[hybrid DFT (HSE06)] wurtzite ZnO [P63mc], N on O's site next to a vacancy of O, charge +2, spin 1/2, about Cs symmetry, nucleus: Zn with 1 N at 1.94 Å and 3 O at 1.98 Å, 1.94 Å from the atom with the most spin (remark: the isotropic part lacks core polarization): isotropic hyperfine coupling constant of ⁶⁷Zn = -23.1 MHz, axial hyperfine parameter b(⁶⁷Zn) (where A∥ = a + 2b) = -2.25 MHz